Computed values

breakdown of Si(CH₃)₂ already adsorbed on iridium (111) into SiCH₃* and CH₃* by harmonic transition-state theory on RPBE//rev-vdW-DF2 → log10 of the forward rate constant in s⁻¹ (200 °C) 8.3, log10 of the forward rate constant in s⁻¹ (300 °C) 8.9, log10 of the forward rate constant in s⁻¹ (400 °C) 9.4, log10 of the backward rate constant in s⁻¹ (300 °C, per site at unit coverages) 5.6